{"compound": "Sc2AlInN4", "space_group": "No. 10", "system": "aluminum-site titanium (Ti_{Al}), substitution level 1/4", "method": "GGA-PBEsol", "remark": "doubtful", "net spin moment of the cell [μB]": 0.096, "largest spin moment on one atom [μB]": 0.050}
{"compound": "ScGa3Al2N6", "space_group": "P3m1", "system": "Sn substituting for Al (site 2 of 2), 25% Sn", "method": "DFT-LDA", "remark": "doubtful: the moment doesn't fit the electron count, so bands are partly filled on this k-mesh", "net spin moment of the cell [μB]": 0.687, "largest spin moment on one atom [μB]": 0.256}
{"compound": "MoCr2Si6", "space_group": "No. 21", "system": "molybdenum-site tantalum (Ta_{Mo}), substitution level 1/4", "method": "vdW-DF-cx", "remark": "doubtful: the moment doesn't fit the electron count, so bands are partly filled on this k-mesh", "net spin moment of the cell [μB]": 0.547, "largest spin moment on one atom [μB]": 0.091}
{"compound": "InGaO3", "space_group": "No. 155", "system": "oxygen-site nitrogen (N_{O}) (next to 2 Ga), substitution level 1/24", "method": "PBEsol+D3(BJ)", "net spin moment of the cell [μB]": 1, "largest spin moment on one atom [μB]": 0.651}
{"compound": "BiSb3Te6", "system": "neutral antimony monovacancy (V_{Sb}) (site 2 of 3) in a sheet, 20 atoms per supercell", "method": "DFT-LDA", "remark": "doubtful: the moment doesn't fit the electron count, so bands are partly filled on this k-mesh", "net spin moment of the cell [μB]": 0.778, "largest spin moment on one atom [μB]": 0.101}
{"compound": "Cs2MnTe2", "space_group": "No. 15", "system": "cesium-site rubidium (Rb_{Cs}), substitution level 1/12", "method": "r2SCAN+rVV10", "net spin moment of the cell [μB]": 0.000, "largest spin moment on one atom [μB]": 4.351}
{"compound": "In2Sc2Cd2O7N", "space_group": "No. 6", "system": "intermediate defect pair", "method": "r²SCAN", "net spin moment of the cell [μB]": 2, "largest spin moment on one atom [μB]": 0.608}
{"compound": "normal spinel NiAl2O4", "system": "nickel-site copper (Cu_{Ni}), substitution level 1/4", "method": "HSE", "net spin moment of the cell [μB]": 7, "largest spin moment on one atom [μB]": 1.859}
{"compound": "BaSrTi2O6", "space_group": "No. 8", "system": "barium-site potassium (K_{Ba}), substitution level 1/4", "method": "HSE03", "remark": "doubtful", "net spin moment of the cell [μB]": 1}
{"compound": "Mg2Zn3O5", "space_group": "No. 8", "system": "magnesium-site gold (Au_{Mg}) (site 2 of 2), 16.7% Au-doped", "method": "WC", "net spin moment of the cell [μB]": 0.978, "largest spin moment on one atom [μB]": 0.323}
{"compound": "Zn5STe4", "space_group": "No. 160", "system": "zinc-site gallium (Ga_{Zn}) (site 2 of 5), substitution level 1/20", "method": "r²SCAN", "remark": "doubtful: the moment doesn't fit the electron count, so bands are partly filled on this k-mesh", "net spin moment of the cell [μB]": 0.781, "largest spin moment on one atom [μB]": 0.215}
{"compound": "Al7P2As5", "space_group": "No. 160", "system": "aluminum-site mercury (Hg_{Al}) (site 7 of 7), substitution level 1/28", "method": "AM05", "remark": "doubtful: the moment doesn't fit the electron count, so bands are partly filled on this k-mesh", "net spin moment of the cell [μB]": 0.556, "largest spin moment on one atom [μB]": 0.070}
{"compound": "Ag2Nb2N3F3", "space_group": "No. 5", "system": "silver-site cobalt (Co_{Ag}) (next to 3 F and 2 N), 12.5% Co-doped", "method": "GGA-PBEsol", "net spin moment of the cell [μB]": 2, "largest spin moment on one atom [μB]": 1.832}
{"compound": "ZnGeN2", "space_group": "No. 160", "system": "neutral germanium monovacancy (V_{Ge}), 28-atom supercell, -0.8% in-plane biaxial strain, (0001)-oriented in the ordered crystal's frame", "method": "revPBE+D3(BJ)", "remark": "doubtful: the moment doesn't fit the electron count, so bands are partly filled on this k-mesh", "net spin moment of the cell [μB]": 1.787, "largest spin moment on one atom [μB]": 1.080}
{"compound": "ilmenite NiTiO3", "system": "neutral oxygen monovacancy (V_{O}), 40 atoms per supercell", "method": "r²SCAN", "remark": "not the ground state", "net spin moment of the cell [μB]": 14, "largest spin moment on one atom [μB]": 1.596}
{"compound": "Ba2ZrPbO6", "space_group": "Fm-3m", "system": "La substituting for Ba, 1 in 8", "method": "vdW-DF-C09", "remark": "doubtful: the moment doesn't fit the electron count, so bands are partly filled on this k-mesh", "net spin moment of the cell [μB]": 0.530, "largest spin moment on one atom [μB]": 0.038}